First-principles data

ordered Na0.5Rb0.5O (space group Imm2, no. 44) by DFT (LDA) → atomic volume 17.3 Å3/atom